[r2SCAN+D3(BJ)] NpOI (space group P4/nmm, no. 129), freestanding sheet, 3 ML (remark: doubtful): electronic density of states near the Fermi level (within about 0.2 eV) = 1.027 states/eV per atom, spin polarisation in the vicinity of the Fermi level = 100 %
[LDA] VCr2Mn3 (space group P4/mmm, no. 123), (110) slab, 9.9 Å thick layer: electronic density of states near the Fermi level (within about 0.2 eV) = 1.153 states/eV per atom
[LDA] Zr3Al2O (space group P4132, no. 213), (001) slab, 7.3 Å thick layer: electronic density of states near the Fermi level (within about 0.2 eV) = 0.728 states/eV per atom
[PBEsol] EuIn4, film with its surfaces parallel to the (110) planes, ca. 9 Å thick, outermost indium exchanged for tin (remark: doubtful): electronic density of states near the Fermi level (within about 0.2 eV) = 0.742 states/eV per atom
[r2SCAN+SOC] TiMo2Ga2 (space group P4/mbm), (100) surface, 10.0 Å film: electronic density of states near the Fermi level (within about 0.2 eV) = 0.720 states/eV per atom
[r2SCAN+rVV10] NbNiCuAl (space group F-43m), (110) surface, 4.2 Å film: electronic density of states near the Fermi level (within about 0.2 eV) = 0.986 states/eV per atom
[AM05] Y8Al (space group I4/mmm, no. 139): electronic density of states near the Fermi level (within about 0.2 eV) = 1.606 states/eV per atom
[r²SCAN] MgYPt4Al2, film with its surfaces parallel to the (11-20) planes, thickness ≈ 9 Å, indices referred to the ordered cell: electronic density of states near the Fermi level (within about 0.2 eV) = 0.402 states/eV per atom
[r²SCAN] V2CoNi2Si4 (space group P3m1, no. 156): electronic density of states near the Fermi level (within about 0.2 eV) = 0.395 states/eV per atom, spin polarisation in the vicinity of the Fermi level = 54.79 %, largest atomic spin magnetic moment = 0.739 μ_B
[MS1] LuCd, (110) film, about 13 Å thick: electronic density of states near the Fermi level (within about 0.2 eV) = 0.775 states/eV per atom
[r2SCAN+D3(BJ)] NbW3S7Se (space group Cm, no. 8), freestanding sheet, 2 ML: electronic density of states near the Fermi level (within about 0.2 eV) = 0.282 states/eV per atom
[HSE06] Pd3Te2 (space group R32, no. 155), (0001) slab, 5.3 Å thick layer: electronic density of states near the Fermi level (within about 0.2 eV) = 0.472 states/eV per atom